formula & case & method & remark & result \\
\hline
reaction Ru(tmm)(CO)3* + O* → Ru(tmm)(CO)2* + CO2* on Ru(10-15) precovered with 8.9 O per nm² & 1.69 nm² cell, tmm: trimethylenemethane & harmonic transition-state theory on RPBE//rev-vdW-DF2 & the layer rearranges into a higher form than its reference, and a lower one may exist; an adsorbed state may be short-lived; the layer rearranges into a lower form than its reference; the layer has a lower arrangement that the search missed; the barrier may be far too high, as the path may not begin at the reactant's lowest pose; the search may have missed a lower arrangement of the layer; the barrier may be too low, as DFT didn't follow the whole path; DFT didn't follow the whole path; may be too fast, as any rise to the separated fragments isn't counted & log₁₀(k$_1$/s⁻¹), forward step, per site with θ = 1 for each adsorbed reactant, T = 200 °C -5.7; log₁₀(k$_1$/s⁻¹), forward step, per site with θ = 1 for each adsorbed reactant, T = 300 °C -2.4; log₁₀(k$_1$/s⁻¹), forward step, per site with θ = 1 for each adsorbed reactant, T = 400 °C -0.1 \\
SiH$_2$I$_2$* → SiHI$_2$* + H* on I-precovered, Si-terminated CoSi$_2$(111) (6.3 I/nm²) & 1.12 nm² cell & harmonic transition-state theory on r²SCAN+rVV10//rev-vdW-DF2 & the same calculation in rev-vdW-DF2 missed its lab check on clean surfaces' barriers; the layer has a lower arrangement that the search missed & log₁₀ of the forward rate constant k$_f$ (s⁻¹) at 200 °C 3.9; log₁₀ of the forward rate constant k$_f$ (s⁻¹) at 300 °C 5.5; log₁₀ of the forward rate constant k$_f$ (s⁻¹) at 400 °C 6.7; log10 of the reactive sticking coefficient at 300 °C, neglecting site blocking by the layer -6.0 \\
reaction Hf(NH3)Cp2Cl* → Hf(NH3)Cp2* + Cl* on Hf/N-terminated HfN(100) & - & harmonic transition-state theory on r²SCAN+rVV10//rev-vdW-DF2 & the same calculation in rev-vdW-DF2 missed its lab check on barriers & log₁₀ of the forward rate constant k$_f$ (s⁻¹) at 200 °C 7.9; log₁₀ of the forward rate constant k$_f$ (s⁻¹) at 300 °C 8.8; log₁₀ of the forward rate constant k$_f$ (s⁻¹) at 400 °C 9.4; log10 of the backward rate constant in site⁻¹ s⁻¹ at 300 °C and unit coverages -3.9 \\
reaction Ni(CH2CHCH2)(Cp)* → Ni(Cp)* + CH2CHCH2* on Al-terminated NiAl(100) & - & harmonic transition-state theory on rev-vdW-DF2 & this method missed its lab check on barriers; the saddle has no imaginary mode on a rigid slab; the barrier may be too low, as DFT didn't follow the whole path & log₁₀ of the forward rate constant k$_f$ (s⁻¹) at 200 °C 11.3; log₁₀ of the forward rate constant k$_f$ (s⁻¹) at 300 °C 11.5; log₁₀ of the forward rate constant k$_f$ (s⁻¹) at 400 °C 11.6; log10 of the backward rate constant in site⁻¹ s⁻¹ at 300 °C and unit coverages 0.6; log10 of the reaction probability per gas-surface collision at 300 °C 0.0 \\
MoF$_6$* → MoF$_5$* + F* on Mo-precovered, Si-terminated Mo$_3$Si(110) (17.7 Mo/nm²) & 1.35 nm² cell & harmonic transition-state theory on r²SCAN+rVV10//rev-vdW-DF2 & the same calculation in rev-vdW-DF2 missed its lab check on clean surfaces' barriers; it may split as it lands; no saddle, as the path falls straight to the products; may be too fast, as any rise to the separated fragments isn't counted & log₁₀ of the forward rate constant k$_f$ (s⁻¹) at 200 °C 12.4; log₁₀ of the forward rate constant k$_f$ (s⁻¹) at 300 °C 12.5; log₁₀ of the forward rate constant k$_f$ (s⁻¹) at 400 °C 12.5 \\
reaction CCC* → C2* + C* on Al/Cu-terminated η2-CuAl(001) (axes b < c < a) & - & harmonic transition-state theory on RPBE//rev-vdW-DF2 & - & log₁₀ of the forward rate constant k$_f$ (s⁻¹) at 200 °C 2.0; log₁₀ of the forward rate constant k$_f$ (s⁻¹) at 300 °C 3.9; log₁₀ of the forward rate constant k$_f$ (s⁻¹) at 400 °C 5.3; log10 of the backward rate constant in site⁻¹ s⁻¹ at 300 °C and unit coverages 2.4 \\
adsorbed SiHN(CH$_3$)$_2$ splitting into adsorbed N(CH$_3$)$_2$ and SiH on tetragonal MoSi$_2$(110) with Mo/Si termination & - & harmonic transition-state theory on r²SCAN+rVV10//rev-vdW-DF2 & the same calculation in rev-vdW-DF2 missed its lab check on barriers & log₁₀ of the forward rate constant k$_f$ (s⁻¹) at 200 °C 6.1; log₁₀ of the forward rate constant k$_f$ (s⁻¹) at 300 °C 7.5; log₁₀ of the forward rate constant k$_f$ (s⁻¹) at 400 °C 8.4; log10 of the backward rate constant in site⁻¹ s⁻¹ at 300 °C and unit coverages 7.0 \\
Mo((CH$_3$)$_3$CN)2(N(CH$_3$)$_2$)2* → Mo(CH$_3$C(CH$_2$)(CH$_3$)N)((CH$_3$)$_3$CN)(N(CH$_3$)$_2$)2* + H* on Mo(110) with 9.1 CO/nm² preadsorbed & 1.75 nm² cell & harmonic transition-state theory on r²SCAN+rVV10//rev-vdW-DF2 & the same calculation in rev-vdW-DF2 missed its lab check on clean surfaces' barriers; the barrier may be far too high, as the path may not begin at the reactant's lowest pose; may be too fast, as any rise to the separated fragments isn't counted & log₁₀ of the forward rate constant k$_f$ (s⁻¹) at 200 °C -0.7; log₁₀ of the forward rate constant k$_f$ (s⁻¹) at 300 °C 2.0; log₁₀ of the forward rate constant k$_f$ (s⁻¹) at 400 °C 3.9; log10 of the reactive sticking coefficient at 300 °C, neglecting site blocking by the layer -7.7 \\
reaction Ir(cyclo[CCH2CH2CHCHCH2CH2CH])(MeCp)* → Ir(MeCp)* + cyclo[CCH2CH2CHCHCH2CH2CH]* on Ir(111) precovered with 3.7 N per nm² & 1.61 nm² cell & harmonic transition-state theory on r²SCAN+rVV10//rev-vdW-DF2 & the same calculation in rev-vdW-DF2 missed its lab check on clean surfaces' barriers; an adsorbate's ring lies on the surface, and has nearly left its metal; DFT didn't follow the whole path & log₁₀ of the forward rate constant k$_f$ (s⁻¹) at 200 °C -6.6; log₁₀ of the forward rate constant k$_f$ (s⁻¹) at 300 °C -3.0; log₁₀ of the forward rate constant k$_f$ (s⁻¹) at 400 °C -0.5 \\
cyclo[C(CH$_2$CH$_3$)(SiCl$_3$)CHCHCHCH]* → cyclo[C(CH$_2$CH$_3$)(SiCl$_2$)CHCHCHCH]* + Cl* on the Ni/Si-terminated NiSi(010) surface (axes b < a < c) & - & harmonic transition-state theory on RPBE//rev-vdW-DF2 & may include a sideways shift of the top layer, which this method favours & log₁₀ of the forward rate constant k$_f$ (s⁻¹) at 200 °C -4.3; log₁₀ of the forward rate constant k$_f$ (s⁻¹) at 300 °C -1.3; log₁₀ of the forward rate constant k$_f$ (s⁻¹) at 400 °C 0.9; log10 of the backward rate constant in site⁻¹ s⁻¹ at 300 °C and unit coverages -9.7; log10 of the reaction probability per gas-surface collision at 300 °C -17.9 \\
reaction Rh(acac)(cod)* → Rh(CH3C(O)CHC(CH2)O)(cod)* + H* on Rh(111) precovered with 10.2 Si per nm² & 1.57 nm² cell, acac: acetylacetonate, cod: 1,5-cyclooctadiene & harmonic transition-state theory on r²SCAN+rVV10//rev-vdW-DF2 & the same calculation in rev-vdW-DF2 missed its lab check on clean surfaces' barriers; a bond is so stretched that an adsorbate may be little more than its pieces; an adsorbed state may be short-lived; the slab's lower magnetic state isn't used; may be too fast, as any rise to the separated fragments isn't counted & log₁₀ of the forward rate constant k$_f$ (s⁻¹) at 200 °C 1.0; log₁₀ of the forward rate constant k$_f$ (s⁻¹) at 300 °C 3.1; log₁₀ of the forward rate constant k$_f$ (s⁻¹) at 400 °C 4.6 \\
Al(CH$_3$)$_3$Cl* + RuCl(CO)$_3$* → Ru(CH$_3$)Cl(CO)$_3$* + Al(CH$_3$)$_2$Cl* step on the (110) surface of RuAl with mixed Al/Ru termination & - & harmonic transition-state theory on rev-vdW-DF2 & this method missed its lab check on barriers; the barrier may be far too high, as the path may not begin at the reactant's lowest pose; only an estimate, as no saddle converged & log₁₀(k$_1$/s⁻¹), forward step, per site with θ = 1 for each adsorbed reactant, T = 200 °C 0.7; log₁₀(k$_1$/s⁻¹), forward step, per site with θ = 1 for each adsorbed reactant, T = 300 °C 3.0; log₁₀(k$_1$/s⁻¹), forward step, per site with θ = 1 for each adsorbed reactant, T = 400 °C 4.6; log10 of the backward rate constant in site⁻¹ s⁻¹ at 300 °C and unit coverages -4.9 \\
reaction Al(EtCp)(CH3)* → Al(EtCp)* + CH3* on Al/Co-terminated CoAl(110) & - & harmonic transition-state theory on r²SCAN+rVV10//rev-vdW-DF2 & the same calculation in rev-vdW-DF2 missed its lab check on barriers; an adsorbate's ring lies on the surface, and has nearly left its metal; a much lower path may exist; the slab's lower magnetic state isn't used & log₁₀ of the forward rate constant k$_f$ (s⁻¹) at 200 °C -4.5; log₁₀ of the forward rate constant k$_f$ (s⁻¹) at 300 °C -1.7; log₁₀ of the forward rate constant k$_f$ (s⁻¹) at 400 °C 0.2 \\
the reaction Ta(CH3)Cl2* → TaCl2* + CH3* on N-terminated ε-TaN(10-11) & - & harmonic transition-state theory on optB88-vdW//rev-vdW-DF2 & the same calculation in rev-vdW-DF2 missed its lab check on barriers & log₁₀ of the forward rate constant k$_f$ (s⁻¹) at 200 °C 3.7; log₁₀ of the forward rate constant k$_f$ (s⁻¹) at 300 °C 5.2; log₁₀ of the forward rate constant k$_f$ (s⁻¹) at 400 °C 6.2; log10 of the backward rate constant in site⁻¹ s⁻¹ at 300 °C and unit coverages 3.2 \\
Cu(dmap)2* → Cu(CH$_3$N(CH$_3$)CH$_2$C(CH$_3$)O)(dmap)* + H* on the Al-terminated θ-CuAl$_2$(001) slab precovered with 2.7 adsorbed CH$_3$CH(CH$_2$)CH$_3$ per nm² & 1.83 nm² cell, dmap: 1-dimethylamino-2-propoxide & harmonic transition-state theory on optB88-vdW//rev-vdW-DF2 & the same calculation in rev-vdW-DF2 missed its lab check on clean surfaces' barriers; the surface itself rearranges; the layer rearranges into a higher form than its reference, and a lower one may exist; the search may have missed a lower arrangement of the layer; may be too fast, as any rise to the separated fragments isn't counted & log₁₀ of the forward rate constant k$_f$ (s⁻¹) at 200 °C 1.1; log₁₀ of the forward rate constant k$_f$ (s⁻¹) at 300 °C 3.3; log₁₀ of the forward rate constant k$_f$ (s⁻¹) at 400 °C 4.8 \\
SiBr$_3$N(CH$_3$)$_2$* → N(CH$_3$)$_2$* + SiBr$_3$* on the Si-terminated HfSi(210) surface (b < c < a) & - & harmonic transition-state theory on r²SCAN+rVV10//rev-vdW-DF2 & the same calculation in rev-vdW-DF2 missed its lab check on barriers; the path may rise further; a lower path, on which other bonds change too, may exist; only an estimate, as no saddle converged & log₁₀ of the forward rate constant k$_f$ (s⁻¹) at 200 °C 6.3; log₁₀ of the forward rate constant k$_f$ (s⁻¹) at 300 °C 7.1; log₁₀ of the forward rate constant k$_f$ (s⁻¹) at 400 °C 7.7; log10 of the backward rate constant in site⁻¹ s⁻¹ at 300 °C and unit coverages -5.5; log10 of the reaction probability per gas-surface collision at 300 °C -1.1 \\